Calculations on TaNbPt4 (Cmmm) with HSE06 hybrid DFT (remark: doubtful: it includes the strain energy of another functional's geometry) yield a formation energy referenced to the I4/mmm phases of TaPt$_{2}$ and NbPt$_{2}$ of -0.538 meV atom⁻¹.